First-principles data

[r²SCAN] amorphous In-Ga mixed oxide with a molar In-to-Ga ratio of 1:5, Ga atom (with a share of the trapped electrons; neighbours O at 1.87 and 1.92 Å; H at 1.69 Å; nearest metal Ga at 2.47 Å; 1.69 Å from the defect) at an O vacancy with one H 2.8 Å away (charge -1; as H on metal; the missing O was bonded to 3 Ga; the metals nearest to the vacant site are Ga at 1.5 Å, Ga at 1.7 Å, Ga at 2.2 Å, Ga at 3.2 Å and Ga at 3.3 Å) (remark: a learned potential made the glass; metals trap two of the electrons, and in HSE06 such forms are almost never as stable as charge +1): change in s-orbital occupation in the atomic sphere relative to the same atom in the defect-free structure = 0.14
[r²SCAN] HfZrO4 (hafnium zirconate) (Pc), C_O, polar orthorhombic phase, Hf and Zr in alternate (001) planes, charge +3, at a 4-fold site of O, C1 symmetry, local vibrational mode: the highest of 2 (remark: its lab check passed, but had no case like this): harmonic wavenumber ν̃ = 1052 cm-1, ω_harm (¹²C → ¹³C at the defect's C) = 1027 cm-1
[r2SCAN on HSE06 geometries] wurtzite AlN (P63mc), S on N's site next to S on N's site, charge -1, spin 1/2, about Cs symmetry, nucleus: S with 4 Al at 2.21 to 2.25 Å, part of the defect, 2.25 Å from the atom with the most spin: ³³S nuclear quadrupole coupling constant = 3.07 MHz, ∫(ρ↑ − ρ↓) dV over the atom's Voronoi cell = 0.001 electrons
[HSE] HfO2 on Si(001), O atom (bonded to 2 Si at 1.62 to 1.70 Å with an angle of 133°; 1.6 Å from the defect's centre; 0.1 Å into the Si from the interface) at a Si dangling bond (backed by two Si and one O) (charge +1; 0.9 Å into the Si from the interface) in a stack (remark: one small model of the interface): ground-state IAO charge of O = -0.85 e
[HSE06 (relaxed in HSE06)] interstitial H in amorphous In-Ga-Sn oxide (In:Ga:Sn = 4:1:1), 155-atom sample no. 3, Fermi level at the conduction band minimum, against ½H2 (remark: a learned potential made the glass; not checked against measurements): formation energy of the most favorable site in the +1 charge state = -1.45 eV, lowest formation energy over sites at charge -1, considering only hydride configurations at -1 = 1.16 eV
[GGA-PBEsol] bare Rh(111), band of the up-and-down vibration of H bonded to three Rh (mixed with the in-plane vibration of H bonded to three Rh; 3 modes per cell) at the reacting site before the step SiH3* → SiH2* + H* (earlier: SiH4 dissociates at its bond to H), 1.0 nm² cell (remark: not checked against measurements; two H had left the Si atom beforehand, which the equation doesn't show): IR intensity per cell with the field normal to the surface = 0.0 km/mol
[PBEsol on r2SCAN geometries] Al3Sc (scandium trialuminide) (Pm-3m), Y diffusion via vacancies, initial configuration Y on Al site plus V(Al), ground-state pair has Y shifted to the Sc site (remark: not checked against measurements; activation energies built on it missed their lab check): 3D migration barrier = 1.59 eV, E_saddle,max (solute hops) − E_min (solute–vacancy pair) = 1.59 eV
[rev-vdW-DF2//r2SCAN+rVV10] fivefold-coordinated site on CrF3(01-12), reaction Cr(CH3)2* + F* + CH4(g) → Cr(CH3)3* + HF(g) at a top Cr atom (originally bonded to 5 F), 1.27 nm² slab cell (remark: not checked against measurements; a state may be metastable; includes a rearrangement of the surface; its electronic state is in doubt): reaction energy of ligand uptake = 3.03 eV
[ωB97M-V//r2SCAN+rVV10 with a CCSD(T) cluster correction] NH2/NH-terminated β-Si3N4(0001) (6.0 NH2 nm⁻², 6.0 NH nm⁻²), reaction N-H* + SbCl3 → N-SbCl2* + HCl (first ligand exchange), in-plane supercell area 1.50 nm² (remark: r2SCAN+rVV10 missed its lab check on barriers; a higher saddle may lie on the way; no saddle was found): activation energy with respect to the adsorbed reactant = 1.50 eV
[rev-vdW-DF2] Al(CH3)2Cl(ads) on (Al,Ir)-terminated IrAl(110) with PF3(ads) already present at 2.9 nm⁻², slab cell with a surface area of 1.02 nm² (remark: a bond is so stretched that an adsorbate may be little more than its pieces; it may split as it lands): q_ads (Bader) = 0.42 e, Δφ on adsorption = -0.10 eV, largest harmonic frequency of the adsorbed species = 3058 cm-1
[ωB97X-D3(BJ)] gaseous SbMe2(NiPr2)⁻, doublet, anion of: (diisopropylamido)dimethylantimony (remark: the ion is at best metastable): net atomic charge of antimony in the Hirshfeld scheme = 0.07 e, least positive q_Hirshfeld on one Me ligand = -0.28 e, most positive Hirshfeld partial charge among the CH3 ligands = -0.20 e, Hirshfeld charge on the diisopropylamide ligand = -0.59 e, Hirshfeld spin density on Sb = 0.58, minimum Hirshfeld spin population on a single methyl ligand = 0.03
[r2SCAN+rVV10] H-terminated Ge(100)-(2×1) (one H per dimer atom), etch step (*Ge)2(*GeH)Ge• + PF5(g) → (*Ge)2(*GeH)GeF + PF4(g) (the dangling bond taking F from PF5), A_cell = 1.28 nm² (remark: its k-points omit Γ, so the gap may be too wide): calculated initial thin-slab band gap including surface states = 0.75 eV